First-principles data

a-InGaZnO4 at a low density of 5.24 g/cm³, Zn atom (bonded to 5 O; 3.09 Å from the defect) at interstitial H (charge -1; as a hydroxyl; nearest metals Zn at 2.7 Å, In at 2.8 Å, Ga at 2.8 Å, In at 3.0 Å and Zn at 3.1 Å) / HSE06 on r²SCAN geometries (remark: such values missed their lab check; a learned potential made the glass; metals trap two of the electrons, and in HSE06 such forms are almost never as stable as charge +1; includes a lasting rearrangement of the glass) / ⁶⁷Zn NQCC (C_Q): 22.4 MHz
amorphous In-Ga-Zn oxide (In:Ga:Zn = 1:3:2), Zn atom (bonded to 4 O; 3.36 Å from the defect) at interstitial H (charge -1; as H on metal; nearest metals Zn at 1.7 Å, Zn at 2.1 Å, Ga at 2.5 Å, In at 3.2 Å and Zn at 3.4 Å) / HSE06 on r²SCAN geometries (remark: such values missed their lab check; a learned potential made the glass; usually not the lowest form at this charge) / ⁶⁷Zn NQCC (C_Q): 25.0 MHz